r2SCAN+rVV10 gives the reaction MoO2Cl2 → MoO2Cl2* (in which the surface's O-Si bond parts) at a full inhibitor layer of aniline (bound by aniline → C6H6N* + H*; 1.4 per nm²), less one molecule per cell, on SiO2 (amorphous, dried, strained exposed Si, 1.4 free OH/nm²) (cell footprint 1.45 nm²) (remark: not checked against measurements; an unconfirmed saddle; one patch of a glass that a learned potential made; the slab has a lower form) an apparent barrier (transition state vs. separated reactants) of -0.49 eV and an activation barrier from the adsorbed state of 0.36 eV.